Computed values

## KLiPdCl6 in P312, No. 149, -1.6% biaxial strain in the (11-20) plane
PBEsol results
remark: without LO-TO splitting
highest-frequency Γ mode without LO–TO splitting: 352 cm^-1

## Nb3IrNi2 in P4/mmm, No. 123, on the lattice of Nb3IrPt2
PET-OMat-S (machine-learned potential) results
remark: without LO-TO splitting
highest-frequency Γ mode without LO–TO splitting: 167 cm^-1

## Ti6GaSn2 in P-62m, No. 189
PBEsol results
remark: without LO-TO splitting
highest-frequency Γ mode without LO–TO splitting: 309 cm^-1

## CaThF6 in Fm-3m
r2SCAN+D3(BJ) results
remark: without LO-TO splitting
highest-frequency Γ mode without LO–TO splitting: 577 cm^-1

## Li2CdSiSe4 in I-4, No. 82
HSE06 results
remark: without LO-TO splitting
highest-frequency Γ mode without LO–TO splitting: 420 cm^-1

## BaMg3La2 in P4/mmm, No. 123
PBEsol results
remark: without LO-TO splitting
highest-frequency Γ mode without LO–TO splitting: 202 cm^-1

## strontium thioaluminate (SrAl2S4) in Cccm, No. 66
PBEsol results
remark: without LO-TO splitting
highest-frequency Γ mode without LO–TO splitting: 512 cm^-1

## LaPd2Ga in R-3m, No. 166
HSE06 results
remark: without LO-TO splitting
highest-frequency Γ mode without LO–TO splitting: 185 cm^-1

## HfCu4Zn in F-43m, No. 216
HISS+SOC results
remark: without LO-TO splitting
highest-frequency Γ mode without LO–TO splitting: 344 cm^-1

## Mo2Ag2Cu in I4mm, No. 107, +2.4% uniaxial strain along [001]
HSE06 results
remark: without LO-TO splitting
highest-frequency Γ mode without LO–TO splitting: 208 cm^-1

## LuHgOS in Cmme, No. 67
r2SCAN results
remark: without LO-TO splitting
highest-frequency Γ mode without LO–TO splitting: 528 cm^-1

## TaIrSi in F-43m, No. 216, -1.5% biaxial strain in the (001) plane
r2SCAN results
remark: without LO-TO splitting
highest-frequency Γ mode without LO–TO splitting: 302 cm^-1

## Sr2PdTeO6 in C2/m, No. 12
PET-OMAD-S (machine-learned potential) results
remark: without LO-TO splitting
highest-frequency Γ mode without LO–TO splitting: 663 cm^-1

## rhombohedral perovskite LaCuO3
HSEsol results
remark: without LO-TO splitting
highest-frequency Γ mode without LO–TO splitting: 624 cm^-1

## W2NbSb in P42/mmc, No. 131
PET-MAD-S 1.6 (machine-learned potential) results
remark: without LO-TO splitting
highest-frequency Γ mode without LO–TO splitting: 306 cm^-1

## KBaHgAs in F-43m
PBEsol results
remark: without LO-TO splitting
highest-frequency Γ mode without LO–TO splitting: 130 cm^-1

## K5AuO2S in P4/mmm, No. 123
HSE06 results
remark: without LO-TO splitting
highest-frequency Γ mode without LO–TO splitting: 613 cm^-1

## iodine bromide (IBr) in P21/c, No. 14
HSE06+D3(BJ) results
remark: doubtful: it relaxed to a cell whose proportions differ from the given one's by over 8%; without LO-TO splitting
highest-frequency Γ mode without LO–TO splitting: 244 cm^-1

## MoAs2 in P-6m2, on the lattice of CrAs2
BEEF-vdW results
remark: without LO-TO splitting
highest-frequency Γ mode without LO–TO splitting: 361 cm^-1

## Ta4Pt3 in P6/mmm, No. 191
PBEsol results
remark: without LO-TO splitting
highest-frequency Γ mode without LO–TO splitting: 287 cm^-1

## CsScO2 in P63/mmc, No. 194
LDA results
remark: without LO-TO splitting
highest-frequency Γ mode without LO–TO splitting: 569 cm^-1

## Fr2NaTlF6 in Fm-3m, No. 225
PBEsol results
remark: without LO-TO splitting
highest-frequency Γ mode without LO–TO splitting: 436 cm^-1

## TaNbAsP in Pmm2, No. 25
r2SCAN results
remark: without LO-TO splitting
highest-frequency Γ mode without LO–TO splitting: 384 cm^-1

## Ag2HgGeSe3Te in Cm, No. 8
PET-OMAD-S+D3(BJ) (machine-learned potential) results
remark: without LO-TO splitting
highest-frequency Γ mode without LO–TO splitting: 274 cm^-1